compound	space group	system	functional	nanoparticle formation energy ΔE_f at a size of 5 nm, using slab models relaxed only with a machine-learned interatomic potential [eV per atom]
lanthanum germanide LaGe	Cmcm, orthorhombic	-	r2SCAN, with faces that a learned potential relaxed and DFT didn't	-0.712
NiAs-type MgTe	P6_3/mmc, hexagonal	-	r2SCAN+rVV10, with faces that a learned potential relaxed and DFT didn't	-0.894
MgSi20As24	C2/m	-	r2SCAN+rVV10, with faces that a learned potential relaxed and DFT didn't	0.003
intermetallic Ti4V5	I4/mmm, tetragonal	face: (0 0 1)	PBEsol, with faces that a learned potential relaxed and DFT didn't	0.416
Sc2B2Bi	P-6m2, hexagonal	-	r2SCAN, with faces that a learned potential relaxed and DFT didn't	-0.534
perovskite ScLaO3	-	-	PBEsol, with faces that a learned potential relaxed and DFT didn't	-3.448
Ti12SiN16	I-43m	face: (1 0 0)	r2SCAN, with faces that a learned potential relaxed and DFT didn't	-1.564
La2GeTe	P4_2/mmc, tetragonal	face: (0 0 1)	r2SCAN+rVV10, with faces that a learned potential relaxed and DFT didn't	-1.271